Calculated properties

Task: estimate the PBEsol result for Na1 O4 Re1 [I4₁/a, #88] (fixed AgReO₄ cell).
Answer: calculated minimum direct energy gap 3.463 eV

Q: What does PBE give for ordered Sn₀.₁₈₇₅Ge₀.₈₁₂₅ [P3m1, #156]?
A: The E_f is 0.05 eV/atom.